Computed values

| Formula | Space group | Method | Remark | Energy difference ΔE with respect to the zincblende phase [meV/atom] |
|---|---|---|---|---|
| rock-salt AlAs | Fm-3m | HSE06 hybrid DFT | doubtful: it includes the strain energy of another functional's geometry | 360.5 |
| ordered Si0.5Ge0.5 | P-3m1, No. 164 | LAK | - | 6.45 |
| 2H-GaP | - | RPA@r²SCAN | - | 8.12 |
| B1 CdO | - | HSE06 hybrid DFT | doubtful: it includes the strain energy of another functional's geometry | -34.28 |
| GaSb | P42/mnm, No. 136 | DFT (PBEsol) | - | 81.34 |
| wurtzite ZnSe | - | RPA@r²SCAN | - | 5.60 |
| NiAs-type BeTe | - | RPA@r²SCAN | - | 576.2 |
| AlP | P42/mnm, No. 136 | AM05 | doubtful: it includes the strain energy of another functional's geometry | 64.01 |